{"formula": "Os2TaGa", "sg": "Fm-3m", "xc": "r²SCAN+rVV10", "E_f [eV atom⁻¹]": -0.39}
{"formula": "trigonal AgScS2", "sg": "P3m1", "case": "element: Ag", "xc": "r²SCAN+rVV10", "frequency of the softest of the zone-centre optic and cell-doubling modes from r2SCAN with van der Waals interactions [cm^-1]": 15}
{"formula": "Li2PbSiTe4", "sg": "I-42m", "xc": "HSE06+D3", "calculated electronic band gap [eV]": 1.36}
{"formula": "β-indium monoselenide", "xc": "HSE", "assured hole density-of-states effective mass (HSE06) [m₀]": 0.62}
{"formula": "rhombohedral Cs2AlTiO3N", "sg": "R3", "xc": "r²SCAN", "crystallographic density Dx [g/cm3]": 4.56, "energy relative to the most stable decomposition products [meV atom⁻¹]": 39, "E_coh per atom [eV atom⁻¹]": 5.22}
{"formula": "Ba4Os6O19", "sg": "I23", "xc": "a learned potential, quasi-harmonic to first order, on a structure that the potential relaxed and DFT didn't", "thermal expansion coefficient along the c axis at 300 K from a machine-learned potential [×10⁻⁶ K⁻¹]": 6.7}
{"formula": "hexagonal ThRu3Si2", "sg": "P63/mcm", "xc": "r²SCAN", "E_f [eV atom⁻¹]": -0.77}
{"formula": "rhombohedral Ti3B2N2", "sg": "R-3m", "xc": "r²SCAN", "E_f [eV atom⁻¹]": -1.56}
{"formula": "Re2IrB6", "sg": "Cmcm", "xc": "r²SCAN", "compression modulus [GPa]": 340}
{"formula": "orthorhombic Sc2SeS2", "sg": "Immm", "xc": "HSE", "calculated lowest direct bandgap [eV]": 2.59, "calculated band-gap energy (incl. SOC) [eV]": 2.10, "crystallographic density Dx [g/cm3]": 3.39, "energy relative to the most stable decomposition products [meV atom⁻¹]": 17}
{"formula": "tetragonal MgSb2", "sg": "I4122", "xc": "r²SCAN", "cell volume per atom [Å^3/atom]": 31.3}
{"formula": "tetragonal Sc2WO6", "sg": "P42/mnm", "xc": "r²SCAN, quasi-harmonic to first order", "r²SCAN orientation-averaged coefficient of linear thermal expansion at 300 K [×10⁻⁶ K⁻¹]": 4.8, "r²SCAN mean coefficient of linear thermal expansion (CLTE) between 300 and 1000 K [×10⁻⁶ K⁻¹]": 6.1, "average Grüneisen parameter at 300 K (r2SCAN)": 1.06, "thermal pressure coefficient αK_T at 300 K calculated with r²SCAN [MPa/K]": 2.80}
{"formula": "tetragonal CoTiN2", "sg": "I-42d", "xc": "r²SCAN", "max. atomic moment [Bohr magnetons]": 2.02, "magnetic polarization J [T]": 0.00, "energy of the lowest non-ferromagnetic order relative to the ferromagnetic state [meV per magnetic atom]": -210}
{"formula": "monoclinic Cd3Te2S", "sg": "Cc", "xc": "HSE06 with spin-orbit coupling where it matters, over all directions", "electron effective mass [m₀]": 0.12}
{"formula": "Sn4Si2TeSeS6", "sg": "P1", "xc": "r²SCAN+rVV10", "E_f [eV atom⁻¹]": -0.54}
{"formula": "CaAg5", "sg": "F-43m", "xc": "r²SCAN", "r2SCAN resistivity of a square wire of width 8 nm at 300 K [μΩ·cm]": 29.5}